First-principles data

formula  space group  case  functional  result
Fe₅Sn  Cmmm  -  PBEsol+DMFT  maximum dynamically screened moment of a d shell in the paramagnetic state 2.320 μ_B; largest instantaneous d-electron local moment 2.616 μ_B
Ag₂Pd₄Zn  Immm  -  PBEsol+DMFT  maximum dynamically screened moment of a d shell in the paramagnetic state 0.016 μ_B; largest instantaneous d-electron local moment 0.563 μ_B; effective mass enhancement 1.015
CGe₄SnV₄  I-4m2  -  PBEsol+DMFT  maximum dynamically screened moment of a d shell in the paramagnetic state 2.043 μ_B; largest instantaneous d-electron local moment 2.633 μ_B
CuIn₄O₇  C2/m  at 8 GPa  PBEsol+DMFT  maximum dynamically screened moment of a d shell in the paramagnetic state 0.749 μ_B; largest instantaneous d-electron local moment 0.905 μ_B
Ag₂Fe₆PdPt  P4mm  -  PBEsol+DMFT  maximum dynamically screened moment of a d shell in the paramagnetic state 2.701 μ_B; largest instantaneous d-electron local moment 2.848 μ_B
NiTa2Se6  C2/m  at 2 GPa  PBEsol+DMFT  maximum dynamically screened moment of a d shell in the paramagnetic state 0.027 μ_B; largest instantaneous d-electron local moment 0.982 μ_B; effective mass enhancement 1.029
ordered TiAuAl₀.₅Ga₀.₅  P-4m2  -  PBEsol+DMFT  maximum dynamically screened moment of a d shell in the paramagnetic state 0.060 μ_B; largest instantaneous d-electron local moment 1.635 μ_B
CTaTi₂  P6₃/mmc  at 20 GPa  PBEsol+DMFT  maximum dynamically screened moment of a d shell in the paramagnetic state 0.101 μ_B; largest instantaneous d-electron local moment 1.551 μ_B; effective mass enhancement 1.069